formula; theory; shortest distance from Gd to its first shell of neighbours [Å]; longest distance from Gd to its first shell of neighbours [Å]
M'-type TaGdO₄; PBEsol; 2.307; 2.521